Crystal & Space group & Theory & Result \\
\hline
triclinic Cl$_{8}$InLaSn$_{2}$ & P$\bar{1}$, No. 2 & r2SCAN+rVV10 & principal EFG component V$_{zz}$ at the La site -6.43 ×10²¹ V/m²; η of the EFG at La 0.08; unsigned quadrupole coupling constant (QCC) of La 32.0 MHz; highest nuclear quadrupole resonance frequency of lanthanum 6.86 MHz; principal EFG component V$_{zz}$ at the In site -3.54 ×10²¹ V/m²; η of the EFG at In 0.27 \\
Ruddlesden–Popper K3Cd2F7 & I4/mmm & r2SCAN & principal EFG component V$_{zz}$ at the Cd site -2.12 ×10²¹ V/m²; η of the EFG at Cd 0.00 \\
monoclinic O$_{4}$TiV & Cm, No. 8 & r2SCAN+U & principal EFG component V$_{zz}$ at the Ti site -3.10 ×10²¹ V/m²; η of the EFG at Ti 0.73; unsigned quadrupole coupling constant (QCC) of Ti 18.5 MHz; highest nuclear quadrupole resonance frequency of titanium 3.75 MHz; principal EFG component V$_{zz}$ at the V site 6.24 ×10²¹ V/m²; η of the EFG at V 0.14 \\
Er2FeGa8 & P4/mmm & r2SCAN & principal EFG component V$_{zz}$ at the Fe site 1.11 ×10²¹ V/m²; η of the EFG at Fe 0.00 \\
trigonal F$_{6}$InScZn & P312, No. 149 & r2SCAN & principal EFG component V$_{zz}$ at the F site -3.76 ×10²¹ V/m²; η of the EFG at F 0.99 \\
tetragonal C$_{3}$H$_{6}$N$_{2}$O & I4$_{1}$/a, No. 88 & r2SCAN+rVV10 & principal EFG component V$_{zz}$ at the O site -11.6 ×10²¹ V/m²; η of the EFG at O 0.91; unsigned quadrupole coupling constant (QCC) of O 7.21 MHz; highest nuclear quadrupole resonance frequency of oxygen 1.94 MHz; principal EFG component V$_{zz}$ at the N site -8.74 ×10²¹ V/m²; η of the EFG at N 0.25 \\
monoclinic AgCl$_{5}$Rb$_{6}$ & C2/m, No. 12 & r2SCAN+rVV10 & principal EFG component V$_{zz}$ at the Ag site -0.135 ×10²¹ V/m²; η of the EFG at Ag 0.19 \\
cubic CoCu$_{6}$S$_{8}$Sn & F$\bar{4}$3m, No. 216 & r2SCAN & principal EFG component V$_{zz}$ at the Cu site -0.65 ×10²¹ V/m²; η of the EFG at Cu 0.58; unsigned quadrupole coupling constant (QCC) of Cu 3.44 MHz; highest nuclear quadrupole resonance frequency of copper 1.81 MHz; principal EFG component V$_{zz}$ at the Co site 0.00 ×10²¹ V/m²; principal EFG component V$_{zz}$ at the Sn site 0.00 ×10²¹ V/m² \\
tetragonal Al$_{2}$SbZr$_{5}$ & I4/mcm, No. 140 & r2SCAN & principal EFG component V$_{zz}$ at the Al site -1.29 ×10²¹ V/m²; η of the EFG at Al 0.55; unsigned quadrupole coupling constant (QCC) of Al 4.58 MHz; highest nuclear quadrupole resonance frequency of aluminum 1.30 MHz; principal EFG component V$_{zz}$ at the Sb site 2.12 ×10²¹ V/m²; η of the EFG at Sb 0.00 \\
triclinic C$_{8}$H$_{7}$BrO$_{2}$Ru & P$\bar{1}$, No. 2 & r2SCAN+rVV10 & principal EFG component V$_{zz}$ at the Ru site 10.7 ×10²¹ V/m²; η of the EFG at Ru 0.67; unsigned quadrupole coupling constant (QCC) of Ru 119 MHz; highest nuclear quadrupole resonance frequency of ruthenium 33.2 MHz; principal EFG component V$_{zz}$ at the Br site 43.8 ×10²¹ V/m²; η of the EFG at Br 0.04 \\
triclinic C$_{19}$H$_{14}$FN$_{3}$O$_{3}$ & P$\bar{1}$, No. 2 & r2SCAN+rVV10 & principal EFG component V$_{zz}$ at the F site 27.2 ×10²¹ V/m²; η of the EFG at F 0.18 \\
orthorhombic Rb$_{2}$TlMoBr$_{6}$ & Pmmn & r2SCAN+U+rVV10 & principal EFG component V$_{zz}$ at the Rb site 1.53 ×10²¹ V/m²; η of the EFG at Rb 0.76; unsigned quadrupole coupling constant (QCC) of Rb 4.93 MHz; highest nuclear quadrupole resonance frequency of rubidium 2.69 MHz; principal EFG component V$_{zz}$ at the Tl site 3.75 ×10²¹ V/m²; η of the EFG at Tl 0.81 \\
cubic GaI$_{3}$La$_{3}$ & I4$_{1}$32, No. 214 & r2SCAN+rVV10 & principal EFG component V$_{zz}$ at the La site 6.84 ×10²¹ V/m²; η of the EFG at La 0.45; unsigned quadrupole coupling constant (QCC) of La 34.1 MHz; highest nuclear quadrupole resonance frequency of lanthanum 7.15 MHz; principal EFG component V$_{zz}$ at the Ga site 0.30 ×10²¹ V/m²; η of the EFG at Ga 0.00 \\
rhombohedral MoPd$_{3}$ & R$\bar{3}$m, No. 166 & r2SCAN & principal EFG component V$_{zz}$ at the Mo site 1.15 ×10²¹ V/m²; η of the EFG at Mo 0.00; unsigned quadrupole coupling constant (QCC) of Mo 0.614 MHz; highest nuclear quadrupole resonance frequency of molybdenum 0.184 MHz \\
tetragonal Ge$_{2}$Nb$_{2}$V & P4/mbm, No. 127 & r2SCAN & principal EFG component V$_{zz}$ at the Nb site 2.16 ×10²¹ V/m²; η of the EFG at Nb 0.24; unsigned quadrupole coupling constant (QCC) of Nb 16.7 MHz; highest nuclear quadrupole resonance frequency of niobium 2.77 MHz; principal EFG component V$_{zz}$ at the V site 0.20 ×10²¹ V/m²; η of the EFG at V 0.00 \\
orthorhombic Ga$_{4}$La & Imma, No. 74 & r2SCAN & principal EFG component V$_{zz}$ at the La site 0.43 ×10²¹ V/m²; η of the EFG at La 0.49; unsigned quadrupole coupling constant (QCC) of La 2.13 MHz; highest nuclear quadrupole resonance frequency of lanthanum 0.446 MHz \\
orthorhombic Ca$_{2}$CrFeO$_{5}$ & Pnma, No. 62 & r2SCAN+U & principal EFG component V$_{zz}$ at the Cr site 4.46 ×10²¹ V/m²; η of the EFG at Cr 0.23; unsigned quadrupole coupling constant (QCC) of Cr 16.2 MHz; highest nuclear quadrupole resonance frequency of chromium 8.17 MHz \\
tetragonal Ac$_{4}$Ga$_{3}$NiO$_{12}$ & I4/mmm, No. 139 & r2SCAN+U & principal EFG component V$_{zz}$ at the Ni site 8.79 ×10²¹ V/m²; η of the EFG at Ni 0.00; unsigned quadrupole coupling constant (QCC) of Ni 34.4 MHz; highest nuclear quadrupole resonance frequency of nickel 17.2 MHz; principal EFG component V$_{zz}$ at the Ac site -2.79 ×10²¹ V/m²; η of the EFG at Ac 0.76 \\
rhombohedral Li$_{4}$PuS$_{8}$Sc$_{3}$ & R$\bar{3}$m, No. 166 & r2SCAN & principal EFG component V$_{zz}$ at the Sc site 0.65 ×10²¹ V/m²; η of the EFG at Sc 0.85; unsigned quadrupole coupling constant (QCC) of Sc 3.45 MHz; highest nuclear quadrupole resonance frequency of scandium 0.682 MHz \\
monoclinic Cl$_{6}$MgNaTi & C2/c, No. 15 & r2SCAN+U & principal EFG component V$_{zz}$ at the Na site -0.21 ×10²¹ V/m²; η of the EFG at Na 0.56; unsigned quadrupole coupling constant (QCC) of Na 0.517 MHz; highest nuclear quadrupole resonance frequency of sodium 0.272 MHz; principal EFG component V$_{zz}$ at the Mg site 0.24 ×10²¹ V/m²; η of the EFG at Mg 0.13 \\
monoclinic C$_{4}$H$_{6}$CuO$_{6}$ & P2$_{1}$/c, No. 14 & r2SCAN+rVV10 & principal EFG component V$_{zz}$ at the Cu site -15.0 ×10²¹ V/m²; η of the EFG at Cu 0.35; unsigned quadrupole coupling constant (QCC) of Cu 79.6 MHz; highest nuclear quadrupole resonance frequency of copper 40.6 MHz \\
rhombohedral Gd$_{3}$InO$_{6}$ & R$\bar{3}$, No. 148 & r2SCAN & principal EFG component V$_{zz}$ at the Gd site -14.7 ×10²¹ V/m²; η of the EFG at Gd 0.45; unsigned quadrupole coupling constant (QCC) of Gd 452 MHz; highest nuclear quadrupole resonance frequency of gadolinium 234 MHz \\
monoclinic C$_{7}$H$_{5}$IO & P2$_{1}$/c, No. 14 & r2SCAN+rVV10 & principal EFG component V$_{zz}$ at the O site -16.9 ×10²¹ V/m²; η of the EFG at O 0.29; unsigned quadrupole coupling constant (QCC) of O 10.5 MHz; highest nuclear quadrupole resonance frequency of oxygen 3.09 MHz; principal EFG component V$_{zz}$ at the I site 107 ×10²¹ V/m²; η of the EFG at I 0.14 \\
Ba2Co(SeO3)2Cl2 & Pnnm & r2SCAN+U & principal EFG component V$_{zz}$ at the Ba site 7.19 ×10²¹ V/m²; η of the EFG at Ba 0.85; unsigned quadrupole coupling constant (QCC) of Ba 41.0 MHz; highest nuclear quadrupole resonance frequency of barium 22.9 MHz; principal EFG component V$_{zz}$ at the Co site -8.19 ×10²¹ V/m²; η of the EFG at Co 0.95 \\
trigonal Ag$_{3}$BaSb$_{2}$ & P$\bar{3}$m1, No. 164 & r2SCAN+rVV10 & principal EFG component V$_{zz}$ at the Ba site -0.91 ×10²¹ V/m²; η of the EFG at Ba 0.00; unsigned quadrupole coupling constant (QCC) of Ba 5.17 MHz; highest nuclear quadrupole resonance frequency of barium 2.59 MHz; principal EFG component V$_{zz}$ at the Sb site -4.61 ×10²¹ V/m²; η of the EFG at Sb 0.00 \\
hexagonal CuPt & P$\bar{6}$m2, No. 187 & r2SCAN & principal EFG component V$_{zz}$ at the Cu site -2.64 ×10²¹ V/m²; η of the EFG at Cu 0.00; unsigned quadrupole coupling constant (QCC) of Cu 14.1 MHz; highest nuclear quadrupole resonance frequency of copper 7.03 MHz \\
orthorhombic Ge$_{2}$Y$_{3}$Zn$_{3}$ & Cmcm, No. 63 & r2SCAN & principal EFG component V$_{zz}$ at the Ge site 4.89 ×10²¹ V/m²; η of the EFG at Ge 0.21; unsigned quadrupole coupling constant (QCC) of Ge 23.2 MHz; highest nuclear quadrupole resonance frequency of germanium 3.85 MHz \\
Rb4BaPu3O12 & R-3 & r2SCAN+U & principal EFG component V$_{zz}$ at the Ba site -1.14 ×10²¹ V/m²; η of the EFG at Ba 0.00; unsigned quadrupole coupling constant (QCC) of Ba 6.50 MHz; highest nuclear quadrupole resonance frequency of barium 3.25 MHz \\
monoclinic AgBr$_{5}$ & P2$_{1}$/m, No. 11 & r2SCAN+rVV10 & principal EFG component V$_{zz}$ at the Ag site 9.12 ×10²¹ V/m²; η of the EFG at Ag 0.89 \\
orthorhombic Mg$_{5}$MnRh$_{6}$ & Cmmm, No. 65 & r2SCAN & principal EFG component V$_{zz}$ at the Mn site -0.39 ×10²¹ V/m²; η of the EFG at Mn 0.06; unsigned quadrupole coupling constant (QCC) of Mn 3.08 MHz; highest nuclear quadrupole resonance frequency of manganese 0.923 MHz \\
tetragonal AsLaS & I4/mmm, No. 139 & r2SCAN & principal EFG component V$_{zz}$ at the La site 3.88 ×10²¹ V/m²; η of the EFG at La 0.00; unsigned quadrupole coupling constant (QCC) of La 19.3 MHz; highest nuclear quadrupole resonance frequency of lanthanum 4.14 MHz; principal EFG component V$_{zz}$ at the As site -36.5 ×10²¹ V/m²; η of the EFG at As 0.17 \\
monoclinic CaLaMgNbO$_{6}$ & Cm, No. 8 & r2SCAN & principal EFG component V$_{zz}$ at the Nb site -2.23 ×10²¹ V/m²; η of the EFG at Nb 0.60; unsigned quadrupole coupling constant (QCC) of Nb 17.3 MHz; highest nuclear quadrupole resonance frequency of niobium 2.79 MHz \\